First-principles data

HfNb3WC5 (R3m), Ti substituting for Hf, 1 in 4 by r2SCAN+D3(BJ)-ATM+SOC (remark: doubtful: it includes the strain energy of another functional's geometry) -> substitutional energy 0.1 eV
Pt8Mg (No. 139), (110)-oriented surface, 11.7 Å film by GGA-PBEsol -> specific surface energy 2.2 J m⁻²
gamma-gallium selenide (No. 160), tantalum incorporated on the gallium sublattice (TaGa) (site 2 of 2), 1 in 14 by PET-OMat-S+D3(BJ) (machine-learned potential) -> substitutional energy 2.5 eV
YNi4Sb2 (P42/mnm), (100) surface, 11.1 Å film by optB86b-vdW (remark: doubtful: it includes the strain energy of another functional's geometry) -> specific surface energy 1.4 J m⁻²
Pb3GeSe4 (No. 12) by r2SCAN-L -> computed band gap Eg 0.2 eV
IrMgP (No. 14) by HSE -> DOS within ~0.4 eV of EF 0.132 states/eV per atom
CrMn2AuN (P2), Sb substituting for Au, 1 in 6 by PBEsol+DMFT -> largest persistent d-electron local moment in the paramagnet 3.143 μB, largest instantaneous d-shell moment m_inst 3.406 μB
BaSrSeTe (R3m) by PET-OMAD-S (machine-learned potential) -> ΔHf -1.9 eV/atom